- ordered TiCl1.5I1.5 in Amm2, #38: SOGGA largest spin moment on one atom 0.000 μB